Calculated properties

1. GeBi₂S₂Te₂ (space group Pmm2): HSE06 V/N 31.0 A^3/atom
2. BaPd2S4 (space group P21/m), +0.8% biaxial strain in the (001) plane: PBE0-1/3 calculated E_gap 3.09 eV